First-principles data

K2LiRhF6 (Fm-3m, cubic)
functional: PBEsol
cell volume per atom: 13 A^3/atom

CaMn2C2 (Fddd)
functional: PBEsol
cell volume per atom: 11 A^3/atom

V3Rh2Pt (P4/mmm, tetragonal)
functional: r2SCAN+rVV10+SOC
cell volume per atom: 13 A^3/atom

Hf4TiC5 (I4/m)
functional: PBEsol
cell volume per atom: 12 A^3/atom

MgLa2 (Fmmm, orthorhombic)
functional: PET-OMat-S (machine-learned potential)
cell volume per atom: 33 A^3/atom

Ag4Bi3SbO4S4 (I4mm, tetragonal)
functional: HSE06+D3
cell volume per atom: 17 A^3/atom

CaMnAsH (P4/nmm, tetragonal)
functional: r²SCAN
remark: doubtful
cell volume per atom: 17 A^3/atom

Sc5ZrAu4 (P4/mmm, tetragonal)
functional: PET-OMat-S (machine-learned potential)
cell volume per atom: 20 A^3/atom

Ti4NiAl7 (Immm, orthorhombic)
functional: EAM (force field)
cell volume per atom: 17 A^3/atom

Hf2ZrNi4Ge2Si2 (Imm2, orthorhombic)
functional: r²SCAN
cell volume per atom: 14 A^3/atom

half-Heusler ScRhTe
functional: AM05
cell volume per atom: 20 A^3/atom

Hf2Zr2TiN5 (I4mm, tetragonal)
functional: PET-OMat-S (machine-learned potential)
cell volume per atom: 12 A^3/atom

Sc5SiSe2S2 (C2/m, monoclinic)
functional: r²SCAN
cell volume per atom: 19 A^3/atom

Ba3CaPd2O6 (C2, monoclinic)
functional: MACE-MPA-0 (machine-learned potential)
cell volume per atom: 17 A^3/atom

Ca3Mg3Ni4O12 (Cmmm, orthorhombic)
functional: PBEsol
cell volume per atom: 11 A^3/atom

NbCoSi (F-43m, cubic)
functional: MACE-MPA-0 (machine-learned potential)
cell volume per atom: 15 A^3/atom